First-principles data

Calculations on Rb2LiRhBr6 in P-3m1 with PBEsol yield a Hill-averaged shear modulus GH of 4.87 GPa, an isotropic Young's modulus in the Voigt–Reuss–Hill (VRH) scheme of 12.85 GPa, an elastic modulus C11 of 27.66 GPa, an elastic modulus C12 of 8.79 GPa and an elastic modulus C13 of 3.01 GPa.
Calculations on the Ta-Ni-Cu-Al compound TaNiCuAl in F-43m with EAM (force field) yield a Hill-averaged shear modulus GH of 21.71 GPa, an isotropic Young's modulus in the Voigt–Reuss–Hill (VRH) scheme of 61.32 GPa, an elastic modulus C11 of 119.7 GPa, an elastic modulus C12 of 114.9 GPa, an elastic modulus C44 of 61.33 GPa and a Poisson's ratio (Voigt–Reuss–Hill average) of 0.412.
With PET-MAD-S 1.6 (machine-learned potential), we obtain for KTlPb₂Cl₆ (potassium thallium lead chloride) in R3 a Hill-averaged shear modulus GH of 5.62 GPa, an isotropic Young's modulus in the Voigt–Reuss–Hill (VRH) scheme of 15.51 GPa, an elastic modulus C11 of 34.52 GPa, an elastic modulus C12 of 23.67 GPa, an elastic modulus C13 of 18.16 GPa and an elastic modulus C33 of 20.00 GPa.
With PET-MAD-S 1.6 (machine-learned potential), we obtain for Mg2ZnC3N6 in C2/m a Hill-averaged shear modulus GH of 42.16 GPa, an isotropic Young's modulus in the Voigt–Reuss–Hill (VRH) scheme of 111.5 GPa, a maximum zone-centre phonon frequency ω_max of the modelled cell of 2059 1/cm, an E_mix (ref. MgCN₂ and ZnCN₂, both R-3m) of 2.135 meV atom⁻¹, a Poisson's ratio (Voigt–Reuss–Hill average) of 0.322 and a longitudinal wave velocity of the polycrystalline aggregate of 7.308 km s⁻¹.
With SevenNet-0 (machine-learned potential), we obtain for ordered In₀.₂₅Ga₀.₅Al₀.₂₅Sb in I-42m a Hill-averaged shear modulus GH of 14.45 GPa, an isotropic Young's modulus in the Voigt–Reuss–Hill (VRH) scheme of 38.76 GPa, an elastic modulus C11 of 56.05 GPa, an elastic modulus C12 of 32.40 GPa, an elastic modulus C13 of 32.96 GPa and an elastic modulus C33 of 57.26 GPa.
With SevenNet-l3i5 (machine-learned potential), we obtain for Na₂PdS₂ (sodium palladium sulfide) in Cmc2₁ a Hill-averaged shear modulus GH of 10.69 GPa, an isotropic Young's modulus in the Voigt–Reuss–Hill (VRH) scheme of 29.16 GPa, a Poisson's ratio (Voigt–Reuss–Hill average) of 0.364, a longitudinal wave velocity of the polycrystalline aggregate of 3.787 km s⁻¹, an aggregate shear-wave velocity VS of 1.752 km s⁻¹ and an elastic-constant Debye temperature TD of 214.2 K.
With rVV10, we obtain for Pt1 S4 Se2 Sn3 Te2 in Cm a Hill-averaged shear modulus GH of 18.13 GPa, an isotropic Young's modulus in the Voigt–Reuss–Hill (VRH) scheme of 46.73 GPa, a maximum zone-centre phonon frequency ω_max of the modelled cell of 269.0 1/cm, an E_mix (ref. Pt₂S₂SeTe and Sn₂S₂SeTe, both Pm) of -22.50 meV atom⁻¹ and a Poisson's ratio (Voigt–Reuss–Hill average) of 0.289.
Calculations on the Zr-Sc-Fe-Pd compound ZrSc₃Fe₂Pd₂ in I4mm with PET-OMat-S (machine-learned potential) yield a Hill-averaged shear modulus GH of 45.05 GPa, an isotropic Young's modulus in the Voigt–Reuss–Hill (VRH) scheme of 119.5 GPa, a maximum zone-centre phonon frequency ω_max of the modelled cell of 286.1 1/cm, an E_mix (ref. Zr₂FePd and Sc₂FePd, both P4/mmm) of -19.97 meV atom⁻¹, a Poisson's ratio (Voigt–Reuss–Hill average) of 0.326 and a longitudinal wave velocity of the polycrystalline aggregate of 5.059 km s⁻¹.
With SevenNet-0 (machine-learned potential), we obtain for N2 O1 Ta1 Y1 in Ima2 a Hill-averaged shear modulus GH of 80.29 GPa, an isotropic Young's modulus in the Voigt–Reuss–Hill (VRH) scheme of 212.3 GPa, a Poisson's ratio (Voigt–Reuss–Hill average) of 0.322, a longitudinal wave velocity of the polycrystalline aggregate of 6.088 km s⁻¹, an aggregate shear-wave velocity VS of 3.119 km s⁻¹ and an elastic-constant Debye temperature TD of 446.6 K.
Calculations on Tl₂Ga₂AlN₅ (thallium gallium aluminum nitride) in R3m with PET-OMAD-S (machine-learned potential) yield a Hill-averaged shear modulus GH of 61.49 GPa, an isotropic Young's modulus in the Voigt–Reuss–Hill (VRH) scheme of 161.4 GPa, an elastic modulus C11 of 233.3 GPa, an elastic modulus C12 of 93.17 GPa, an elastic modulus C13 of 83.21 GPa and an elastic modulus C33 of 314.5 GPa.
With optB88-vdW, we obtain for KPd2H in Fd-3m a Hill-averaged shear modulus GH of 16.06 GPa, an isotropic Young's modulus in the Voigt–Reuss–Hill (VRH) scheme of 44.22 GPa, an elastic modulus C11 of 78.73 GPa, an elastic modulus C12 of 50.08 GPa and an elastic modulus C44 of 17.34 GPa.
With PBEsol, we obtain for beta-PtO2 in Pnnm a Hill-averaged shear modulus GH of 92.85 GPa, an isotropic Young's modulus in the Voigt–Reuss–Hill (VRH) scheme of 245.5 GPa, a Poisson's ratio (Voigt–Reuss–Hill average) of 0.322, a longitudinal wave velocity of the polycrystalline aggregate of 5.477 km s⁻¹, an aggregate shear-wave velocity VS of 2.805 km s⁻¹ and an elastic-constant Debye temperature TD of 425.2 K.
Calculations on the Rh-Pd-Cu-Al compound RhPdCuAl in F-43m with PET-OMAD-S (machine-learned potential) yield a Hill-averaged shear modulus GH of 66.63 GPa, an isotropic Young's modulus in the Voigt–Reuss–Hill (VRH) scheme of 177.9 GPa, an elastic modulus C11 of 223.9 GPa, an elastic modulus C12 of 157.6 GPa, an elastic modulus C44 of 106.0 GPa and a Poisson's ratio (Voigt–Reuss–Hill average) of 0.335.
With PET-MAD-S 1.6 (machine-learned potential), we obtain for BaCu2InSn in I-4m2 a Hill-averaged shear modulus GH of 27.97 GPa, an isotropic Young's modulus in the Voigt–Reuss–Hill (VRH) scheme of 71.30 GPa, an elastic modulus C11 of 92.36 GPa, an elastic modulus C12 of 22.91 GPa, an elastic modulus C13 of 42.25 GPa and an elastic modulus C33 of 75.19 GPa.
With SevenNet-l3i5+D3(BJ) (machine-learned potential), we obtain for Br1 Cl1 Lu1 S2 Sc1 in Pmm2 a Hill-averaged shear modulus GH of 19.38 GPa, an isotropic Young's modulus in the Voigt–Reuss–Hill (VRH) scheme of 47.89 GPa and a Poisson's ratio (Voigt–Reuss–Hill average) of 0.235.
With PBEsol, we obtain for Sr₃CdS₄ (strontium cadmium sulfide) in Pm-3m a Hill-averaged shear modulus GH of 32.72 GPa, an isotropic Young's modulus in the Voigt–Reuss–Hill (VRH) scheme of 82.30 GPa, an elastic modulus C11 of 124.8 GPa, an elastic modulus C12 of 22.49 GPa, an elastic modulus C44 of 24.08 GPa and a Poisson's ratio (Voigt–Reuss–Hill average) of 0.258.